Simulation summary

| formula | space group | theory | result |
|---|---|---|---|
| AsLa8Sn5 | I-4 | r²SCAN | average Bader charge of La 1.37 e; average Bader charge of Sn -1.83 e; average Bader charge of As -1.79 e |
| Tutton salt Tl2Mg(SO4)2·6H2O | - | r²SCAN | average Bader charge of Tl 0.86 e; average Bader charge of Mg 1.78 e; average Bader charge of H 0.64 e; average Bader charge of S 4.06 e; average Bader charge of O -1.38 e |
| CrNb | Pm-3m | r²SCAN | average Bader charge of Nb 0.34 e; average Bader charge of Cr -0.34 e |
| TlAg2AsSe4 | I222 | r²SCAN+rVV10 | average Bader charge of Tl 0.59 e; average Bader charge of Ag 0.34 e; average Bader charge of As 0.64 e; average Bader charge of Se -0.48 e |
| Ag2CdF6Pb | P21/c | r²SCAN | average Bader charge of Ag 0.77 e; average Bader charge of Pb 1.61 e; average Bader charge of Cd 1.49 e; average Bader charge of F -0.77 e |
| CuHfSi4Zr | Cmcm | r²SCAN | average Bader charge of Hf 1.45 e; average Bader charge of Zr 1.48 e; average Bader charge of Cu -0.28 e; average Bader charge of Si -0.66 e |
| C14H32N2O8P2 | P-1 | r²SCAN+rVV10 | average Bader charge of C 0.58 e; average Bader charge of H 0.02 e; average Bader charge of P 1.49 e; average Bader charge of O -1.16 e; average Bader charge of N -1.33 e |
| MnRhP2 | Pmc21 | r²SCAN | average Bader charge of Mn 0.80 e; average Bader charge of Rh -0.02 e; average Bader charge of P -0.39 e |
| Ni3Pt | C2/m | r²SCAN | average Bader charge of Ni 0.20 e; average Bader charge of Pt -0.59 e |
| C2HCuN4O2 | P212121 | r²SCAN+rVV10 | average Bader charge of Cu 0.83 e; average Bader charge of C 1.28 e; average Bader charge of O -0.51 e; average Bader charge of N -0.63 e; average Bader charge of H 0.16 e |
| NiFe2Ti3(PO4)6 | P1 | r²SCAN+U | average Bader charge of Ni 1.47 e; average Bader charge of Fe 1.59 e; average Bader charge of Ti 2.49 e; average Bader charge of P 3.90 e; average Bader charge of O -1.48 e |
| Al4CuMg | Cmcm | r²SCAN | average Bader charge of Mg 1.57 e; average Bader charge of Cu -3.24 e; average Bader charge of Al 0.42 e |
| CrAu5 | C2/m | r²SCAN | average Bader charge of Cr 1.02 e; average Bader charge of Au -0.20 e |
| Hf3N8TaTi4 | R-3m | r²SCAN | average Bader charge of Hf 2.09 e; average Bader charge of Ti 1.78 e; average Bader charge of Ta 2.01 e; average Bader charge of N -1.92 e |
| Al20Cr2Yb | Fd-3m | r²SCAN | average Bader charge of Yb 1.23 e; average Bader charge of Cr -1.61 e; average Bader charge of Al 0.10 e |
| LaNNi2Sn | Cmcm | r²SCAN | average Bader charge of La 1.69 e; average Bader charge of Ni -0.09 e; average Bader charge of Sn -0.02 e; average Bader charge of N -1.50 e |
| Ca2Cr(PO4)2·2H2O | P-1 | r²SCAN+U | average Bader charge of Ca 1.66 e; average Bader charge of Cr 1.54 e; average Bader charge of H 0.65 e; average Bader charge of P 3.86 e; average Bader charge of O -1.52 e |
| Bi2Pt2Sr | P4/nmm | r²SCAN+rVV10 | average Bader charge of Sr 1.46 e; average Bader charge of Pt -1.04 e; average Bader charge of Bi 0.32 e |
| AlB2Ni5 | Immm | r²SCAN | average Bader charge of Ni -0.26 e; average Bader charge of Al 1.71 e; average Bader charge of B -0.20 e |
| GaRu2Sc | P4/mmm | r²SCAN | average Bader charge of Sc 1.51 e; average Bader charge of Ru -0.94 e; average Bader charge of Ga 0.37 e |
| B6Sc2Y | P6/mmm | r²SCAN | average Bader charge of Y 1.63 e; average Bader charge of Sc 1.60 e; average Bader charge of B -0.81 e |
| Ba2Ge2IrRu | P-4m2 | r²SCAN+rVV10 | average Bader charge of Ba 1.06 e; average Bader charge of Ru -0.44 e; average Bader charge of Ir -1.00 e; average Bader charge of Ge -0.34 e |
| Sc4Co2In5 | P2/m | r²SCAN | average Bader charge of Sc 1.44 e; average Bader charge of Co -1.28 e; average Bader charge of In -0.64 e |
| AlHfIr | P-62m | r²SCAN | average Bader charge of Hf 1.72 e; average Bader charge of Ir -3.44 e; average Bader charge of Al 1.71 e |
| InRh2Sc | Fm-3m | r²SCAN | average Bader charge of Sc 1.60 e; average Bader charge of Rh -1.01 e; average Bader charge of In 0.43 e |
| Ca5PdIn4 | P4/mmm | r²SCAN | average Bader charge of Ca 1.31 e; average Bader charge of Pd -1.53 e; average Bader charge of In -1.26 e |
| Ag2Mg2Sr | I4/mmm | r²SCAN | average Bader charge of Sr 1.37 e; average Bader charge of Mg 1.23 e; average Bader charge of Ag -1.91 e |
| Sb2Tl7 | Im-3m | r²SCAN+rVV10 | average Bader charge of Tl 0.14 e; average Bader charge of Sb -0.49 e |
| CsTe2Tl | I4/mcm | r²SCAN+rVV10 | average Bader charge of Cs 0.75 e; average Bader charge of Tl 0.47 e; average Bader charge of Te -0.61 e |
| C10H6F4I2N2S | P-1 | r²SCAN+rVV10 | average Bader charge of C 0.41 e; average Bader charge of H 0.16 e; average Bader charge of N -1.32 e; average Bader charge of S -0.12 e; average Bader charge of I 0.23 e; average Bader charge of F -0.68 e |
| Al2SiTi | I4/mmm | r²SCAN | average Bader charge of Ti 1.03 e; average Bader charge of Al 0.23 e; average Bader charge of Si -1.49 e |
| Ca3Ni7Cu2 | R-3m | r²SCAN | average Bader charge of Ca 1.29 e; average Bader charge of Ni -0.49 e; average Bader charge of Cu -0.22 e |